First-principles data

Crystal, Functional, Remark, Thermodynamic threshold energy at 0 K [eV]
gas-phase dissociative ionization e⁻ + InH2Et → InHEt⁺ + H + 2 e⁻, ωB97M-V//ωB97X-D3(BJ), not checked against measurements, 9.16
gas-phase dissociative electron attachment e⁻ + SiMe3(NMe2) → SiMe2(NMe2)⁻ + CH3, B2GP-PLYP-D3(BJ)//ωB97X-D3(BJ), not checked against measurements, 3.02
formation of a rearranged V(O)H2⁺ ion via e⁻ + V(O)H3 → V(O)H2⁺ + H + 2e⁻ in the gas phase, B2GP-PLYP-D3(BJ)//ωB97X-D3(BJ), not checked against measurements, 9.68
gas-phase ion-pair formation e⁻ + GaMe2(OiPr) → GaMe(OiPr)⁺ + CH3⁻ + e⁻, ωB97M-V//ωB97X-D3(BJ), not checked against measurements, 9.47